Calculated properties

Crystal  Symmetry  System  Method  Result
Sb2Se3  -  two-dimensional crystal  PBEsol  ionization potential 5.39 eV
Ti4Al2CN  No. 164  -1.2% biaxial strain in the (10-10) plane  PBEsol  density of states within about 0.2 eV of the Fermi level 0.442 states/eV per atom; energy relative to the unstrained cell 4.331 meV/atom; mean in-plane stress, positive in tension -4.377 GPa